{"formula": "amorphous mixed oxide of indium, gallium and zinc in the atomic proportions 5:1:6", "case": "O atom (bonded to 3 In and 1 Zn; 2.98 Å from the defect) at an O vacancy (charge 0; the missing O was bonded to 3 In and 1 Zn; nearest metals Zn at 1.6 Å, In at 2.1 Å, In at 2.3 Å, In at 2.8 Å and In at 2.9 Å)", "xc": "HSE06 on r2SCAN geometries", "remark": "such values missed their lab check; a learned potential made the glass", "quadrupole coupling C_Q of ¹⁷O [MHz]": -2.48}
{"formula": "tetragonal TiO₂", "sg": "P4₂/mnm", "case": "brittle cleavage parallel to the (001) crystallographic plane, rutile-type, stepped cut in a 4.60 × 9.19 Å cell", "xc": "PBEsol on rescaled r2SCAN geometries", "remark": "not checked against measurements; may depend on the slab's thickness", "relaxed work of separation (both faces together, for the lowest structure found in r2SCAN) [J/m²]": 2.73}